Q: What does DFT (r2SCAN) give for orthorhombic BiF₃ (bismuth fluoride) [Pnma, #62]?
A: The electric field gradient Vzz at Bi is 8.16 ×10²¹ V/m², the (Vxx − Vyy)/Vzz at the Bi site is 0.71, the unsigned quadrupole coupling constant (QCC) of Bi is 83.3 MHz and the highest nuclear quadrupole resonance frequency of bismuth is 13.3 MHz.

Task: estimate the r2SCAN+rVV10 result for monoclinic C₅H₉Cl₂O₃V [C2/c, #15].
Answer: electric field gradient Vzz at V -6.36 ×10²¹ V/m², (Vxx − Vyy)/Vzz at the V site 0.99, unsigned quadrupole coupling constant (QCC) of V 8.00 MHz and highest nuclear quadrupole resonance frequency of vanadium 1.53 MHz

Task: estimate the r2SCAN+U result for K2NiO2 [I4/mmm].
Answer: electric field gradient Vzz at K 1.75 ×10²¹ V/m², (Vxx − Vyy)/Vzz at the K site 0.00, unsigned quadrupole coupling constant (QCC) of K 2.55 MHz, highest nuclear quadrupole resonance frequency of potassium 1.27 MHz, electric field gradient Vzz at Ni 0.75 ×10²¹ V/m² and (Vxx − Vyy)/Vzz at the Ni site 0.00

Task: estimate the DFT (r2SCAN) result for Ni9Zn2Ge [P4/mmm].
Answer: electric field gradient Vzz at Zn 0.28 ×10²¹ V/m², (Vxx − Vyy)/Vzz at the Zn site 0.00, unsigned quadrupole coupling constant (QCC) of Zn 0.821 MHz, highest nuclear quadrupole resonance frequency of zinc 0.246 MHz, electric field gradient Vzz at Ge -0.20 ×10²¹ V/m² and (Vxx − Vyy)/Vzz at the Ge site 0.00

Task: estimate the r2SCAN+rVV10 result for orthorhombic TlBa₃Br₇ (thallium barium bromide) [Cmcm, #63].
Answer: electric field gradient Vzz at Tl 13.7 ×10²¹ V/m² and (Vxx − Vyy)/Vzz at the Tl site 0.44

Task: estimate the DFT (r2SCAN) result for rhombohedral TlSO₃Cl [R3̄m, #166].
Answer: electric field gradient Vzz at S 6.92 ×10²¹ V/m², (Vxx − Vyy)/Vzz at the S site 0.00, unsigned quadrupole coupling constant (QCC) of S 11.6 MHz, highest nuclear quadrupole resonance frequency of sulfur 5.81 MHz, electric field gradient Vzz at Cl 27.9 ×10²¹ V/m² and (Vxx − Vyy)/Vzz at the Cl site 0.00

Task: estimate the DFT (r2SCAN) result for tetragonal Mg-Fe-Sn compound MgFeSn₄ [I4/mcm, #140].
Answer: electric field gradient Vzz at Mg -1.45 ×10²¹ V/m², (Vxx − Vyy)/Vzz at the Mg site 0.00, unsigned quadrupole coupling constant (QCC) of Mg 6.99 MHz, highest nuclear quadrupole resonance frequency of magnesium 2.10 MHz, electric field gradient Vzz at Sn -10.8 ×10²¹ V/m² and (Vxx − Vyy)/Vzz at the Sn site 0.43

Q: What does DFT (r2SCAN) give for orthorhombic BaBeF₄ (barium beryllium fluoride) [Pnma, #62]?
A: The electric field gradient Vzz at Ba is 8.18 ×10²¹ V/m², the (Vxx − Vyy)/Vzz at the Ba site is 0.36, the unsigned quadrupole coupling constant (QCC) of Ba is 46.7 MHz, the highest nuclear quadrupole resonance frequency of barium is 23.8 MHz, the electric field gradient Vzz at Be is -0.126 ×10²¹ V/m² and the (Vxx − Vyy)/Vzz at the Be site is 0.45.

Task: estimate the DFT (r2SCAN) result for Y4Au2Zn [R-3m].
Answer: electric field gradient Vzz at Zn 0.29 ×10²¹ V/m², (Vxx − Vyy)/Vzz at the Zn site 0.00, unsigned quadrupole coupling constant (QCC) of Zn 0.854 MHz and highest nuclear quadrupole resonance frequency of zinc 0.256 MHz

Task: estimate the r2SCAN+rVV10 result for SnCs₂I₆ double perovskite.
Answer: electric field gradient Vzz at Cs 0.00 ×10²¹ V/m², electric field gradient Vzz at Sn 0.00 ×10²¹ V/m², electric field gradient Vzz at I 56.2 ×10²¹ V/m², (Vxx − Vyy)/Vzz at the I site 0.00, unsigned quadrupole coupling constant (QCC) of I 934 MHz and highest nuclear quadrupole resonance frequency of iodine 280 MHz

Q: What does r2SCAN+rVV10 give for monoclinic C₁₆H₁₂CdO₅ [P2/c, #13]?
A: The electric field gradient Vzz at Cd is -10.3 ×10²¹ V/m² and the (Vxx − Vyy)/Vzz at the Cd site is 0.09.

Task: estimate the r2SCAN+U+rVV10 result for trigonal MnTlSbCl₆ [P312, #149].
Answer: electric field gradient Vzz at Tl -1.88 ×10²¹ V/m², (Vxx − Vyy)/Vzz at the Tl site 0.00, electric field gradient Vzz at Mn -0.195 ×10²¹ V/m², (Vxx − Vyy)/Vzz at the Mn site 0.00, unsigned quadrupole coupling constant (QCC) of Mn 1.56 MHz and highest nuclear quadrupole resonance frequency of manganese 0.467 MHz

Task: estimate the r2SCAN+U result for rhombohedral Li₂CaMnCl₆ (lithium calcium manganese chloride) [R3, #146].
Answer: electric field gradient Vzz at Ca 0.34 ×10²¹ V/m², (Vxx − Vyy)/Vzz at the Ca site 0.00, unsigned quadrupole coupling constant (QCC) of Ca 0.336 MHz, highest nuclear quadrupole resonance frequency of calcium 0.072 MHz, electric field gradient Vzz at Mn 0.187 ×10²¹ V/m² and (Vxx − Vyy)/Vzz at the Mn site 0.00

Q: What does r2SCAN+rVV10 give for trigonal KAgAl₂Br₈ (potassium silver aluminum bromide) [P3̄, #147]?
A: The electric field gradient Vzz at K is 0.048 ×10²¹ V/m², the (Vxx − Vyy)/Vzz at the K site is 0.00, the unsigned quadrupole coupling constant (QCC) of K is 0.070 MHz, the highest nuclear quadrupole resonance frequency of potassium is 0.035 MHz, the electric field gradient Vzz at Ag is -1.08 ×10²¹ V/m² and the (Vxx − Vyy)/Vzz at the Ag site is 0.00.

Q: What does r2SCAN+rVV10 give for triclinic C₁₅H₁₈ClIN₂O₂Pt [P1̄, #2]?
A: The electric field gradient Vzz at I is 51.1 ×10²¹ V/m², the (Vxx − Vyy)/Vzz at the I site is 0.08, the unsigned quadrupole coupling constant (QCC) of I is 850 MHz, the highest nuclear quadrupole resonance frequency of iodine is 255 MHz, the electric field gradient Vzz at Cl is 24.3 ×10²¹ V/m² and the (Vxx − Vyy)/Vzz at the Cl site is 0.08.

Task: estimate the r2SCAN+U result for triclinic CaAgCu₂Cl₆ (calcium silver copper chloride) [P1̄, #2].
Answer: electric field gradient Vzz at Ag -4.37 ×10²¹ V/m², (Vxx − Vyy)/Vzz at the Ag site 0.57, electric field gradient Vzz at Ca 0.74 ×10²¹ V/m², (Vxx − Vyy)/Vzz at the Ca site 0.31, unsigned quadrupole coupling constant (QCC) of Ca 0.725 MHz and highest nuclear quadrupole resonance frequency of calcium 0.154 MHz